DFT results

At the r²SCAN+rVV10 level, an adatom of H on free-standing monolayer MoS2 (2H) under 4% biaxial tension (remark: depends on the cell's size; not checked against measurements) shows a formation energy of the neutral defect relative to gas-phase H2 of 1.16 eV.